DFT results

- CsRb2TcO4 (I-4): DFT-r2SCAN volume per atom 22.4 Å^3/atom
- Pb2Cd2S3Se (R3m): DFT-PBEsol formation energy per atom -0.52 eV atom⁻¹
- hexagonal Fe6GaSi (P-6m2, No. 187): WC magnetic moment 1.55 μ_B/atom
- monoclinic MgAgAlSe3 (Cm, No. 8), Cm atomic arrangement with 71% mixed pairs: DFT-PBEsol (remark: doubtful: it relaxed to a cell whose proportions differ from the given one's by over 8%) volume per atom 24.8 Å^3/atom
- tetragonal FeGaO4 (I4_1md, No. 109), -1.6% (001) biaxial strain: DFT-r2SCAN a-axis lattice constant 6.166 angstrom, unit-cell edge length c 5.852 angstrom, ρ 5.660 g cm⁻³, mean nearest-neighbor separation 1.823 angstrom, min. Ga–1NN distance 1.888 angstrom, longest Ga bond length in the first coordination shell 1.960 angstrom
- Pt8Cu (I4/mmm): DFT-HSE06 DOS within ~0.2 eV of EF 0.689 states/eV per atom
- V5MnFe4 (P4/mmm), +3% biaxial strain in the (001) plane: DFT-PBEsol a-axis lattice constant 2.923 angstrom, unit-cell edge length c 13.73 angstrom, ρ 7.547 g cm⁻³, mean nearest-neighbor separation 2.478 angstrom, min. Fe–1NN distance 2.476 angstrom, longest Fe bond length in the first coordination shell 2.494 angstrom
- rhombohedral AuTaBr6 (R-3, No. 148), at a pressure of 4 GPa: DFT-HSE06 calculated bandgap 1.54 eV
- monoclinic C2N2O6S2 (C2/c, No. 15): DFT (LDA) (remark: doubtful) harmonic mean of the directional hole effective masses 6.305 m_0
- orthorhombic CdSnO2 (Pmm2, No. 25), at a pressure of 4 GPa: SCAN+rVV10 harmonic mean of the directional hole effective masses 0.360 m_0
- monoclinic Mg2AgGaTe3Se (Cm, No. 8): DFT-PBEsol compression modulus 44 GPa
- orthorhombic Ca2VO4 (Pbam, No. 55), spins antiparallel between neighbouring (010) planes: DFT-HSE06 calculated min. direct gap 3.375 eV, max. atomic spin moment ms 1.010 μB
- L12 AlCo3, (001) in-plane biaxial strain of +3%, no out-of-plane cell relaxation: PBEsol+DMFT largest screened d-shell local moment in the paramagnetic phase 0.801 μB, maximum instantaneous local moment of a d shell 1.580 μB, effective mass enhancement 2.360
- monoclinic SbGaCl6 (C2, No. 5): HSE06+BSE optical transition energy (median) 6.772 eV
- cubic CrIr3 (Pm-3m, No. 221): DFT (LDA) DOS within ~0.2 eV of EF 0.740 states/eV per atom, mean Fermi speed 5.590 10⁵ m/s, spin polarisation in the vicinity of the Fermi level 35.14 %, max. atomic spin moment ms 1.308 μB
- monoclinic C2N4O4S3 (C2/c, No. 15), at a pressure of 1.5 GPa: SCAN+rVV10 harmonic mean of the directional hole effective masses 3.016 m_0